Calculated properties

formula; space group; case; theory; remark; result
InSn3Te4; P4/mmm; Ge substituting for Sn (site 1 of 2), 1 in 12; r2SCAN meta-GGA; -; average DOS within approximately ±0.4 eV of the Fermi level 0.239 states/eV per atom
YLu2AlN; P4/mmm; -; r2SCAN meta-GGA; -; "theoretical density 7.812 g/cm³; average nearest-neighbour interatomic distance 2.521 Å; average distance d_avg from Y to the 2 nearest atoms 2.372 Å; average distance d_avg from Lu to the 2 nearest atoms 2.318 Å"
W2MoCo3; Pmm2; -; DFT (PBEsol); -; E_form 0.12 eV per atom
Y2Pt3Cu; P63/mmc; -; DFT (PBEsol); -; softest optical mode frequency at q = 0 (negative if unstable) 43.95 cm-1
MgScGa; P31m; -; MGGAC; -; average DOS within approximately ±0.4 eV of the Fermi level 0.278 states/eV per atom
NbSe2ICl; P-1; neutral selenium vacancy (site 2 of 2), 30-atom supercell, referenced to the pure elements; r2SCAN+D3(BJ); -; formation energy E_f 0.54 eV
LiFeSi2O6; C2/c; substitutional germanium impurity at the iron site, 1 of 4 replaced; PBE0-1/3; "not the ground state; doubtful"; calculated largest eigenvalue gap in the neighborhood of the Fermi level 3.331 eV
ScHf2Ga9; P4/mmm; neutral scandium vacancy, supercell of 48 atoms; r2SCAN meta-GGA; -; "avg. 1NN radial relaxation around the defect (+ outward, − inward) -0.119 Å; displacement d_max of the most displaced host atom 0.124 Å"
KNa2VO4; -; thin (100)-oriented layer, with a thickness of about 14 Å, orientation given in the ordered crystal's own axes; HSE06 hybrid DFT; -; calculated energy band gap 5.03 eV
CuInSiTe4; I-4; substitutional zinc impurity at the copper site, 1 of 5 replaced; GAM; -; "calculated largest eigenvalue gap in the neighborhood of the Fermi level 1.033 eV; calculated ε(lowest unoccupied) − ε(highest occupied) 0.000 eV"
WMo3(110) slab; Fm-3m; slab thickness = 8.9 Å; MS1; -; electron work function 4.60 eV
Pt8Te3Se5; Cm; -; r2SCAN+D3(BJ); -; atomic volume 20.8 Å3/atom